Formula  Space group  System  Method  Remark  Result
tetragonal GeVCSn  P-4m2  in the GeSiCSn lattice  DFT (LDA)  -  DOS near EF (about ±0.2 eV) 0.616 states/eV per atom; largest on-site spin moment 0.000 μB
orthorhombic Fe2AsO5  Imma  -  CHGNet 0.3.0 (machine-learned potential)  without LO-TO splitting  ω_max(Γ) 796 cm⁻¹
GaAlP2  P-4m2  +1% biaxial strain in the (001) plane  SevenNet-l3i5 (machine-learned potential)  -  strain energy 1.379 meV/atom; direction-averaged in-plane stress σip (positive for tension) 1.055 GPa
tetragonal SrPd2As2  I4/mmm  under biaxial strain of +3% in the (001) plane  DFT (PBEsol)  -  average volume per atom 20.1 A^3/atom
monoclinic Co2Pd4Ge2Si  Pm  -  DFT (PBE)  -  formation enthalpy -0.37 eV atom⁻¹
tetragonal TiNbC2  P4/mmm  -  DFT (r2SCAN)  -  average volume per atom 10.7 A^3/atom
orthorhombic gallium orthoniobate  Pmc2_1  -  SevenNet-0 (machine-learned potential)  without LO-TO splitting  ω_max(Γ) 938 cm⁻¹
hexagonal NbSTe  P-6m2  -  r²SCAN+D3(BJ)  -  ρ 6.148 g/cm3; average nearest-neighbour interatomic distance 2.639 Å; cell parameter a 3.463 Å; unit cell dimension c 13.14 Å; Nb-site bond length averaged over the 6 nearest neighbours 2.639 Å
carbon  -  2D sheet, uniaxially strained in-plane by +1%, normal to a shortest lattice vector  hybrid DFT (HSE06)  doubtful  E_vac − EF 4.33 eV
trigonal GeSi3  P3m1  -  GW (G0W0 from PBE)  -  calculated E_gap 0.88 eV
monoclinic tin(IV) oxide  C2  under biaxial strain of +2% in the (001) plane, other dimensions fixed  rigid-ion Morse (force field)  -  strain energy 6.639 meV/atom; direction-averaged in-plane stress σip (positive for tension) 1.653 GPa
orthorhombic Ca2Mg2OF6  Pmmn  under biaxial strain of +2% in the (001) plane  PW91  -  electron effective mass m* 0.51 m0